| formula | symmetry | theory | result |
|---|---|---|---|
| Al5Fe2Ge3 | P3m1 | r²SCAN | formation energy ΔEcp relative to the most competing phases 49 meV/atom; electronic DOS g(EF) 0.26 per eV per atom |
| Fr2SbH | I4mm | r2SCAN+rVV10 | formation energy ΔEcp relative to the most competing phases -3 meV/atom |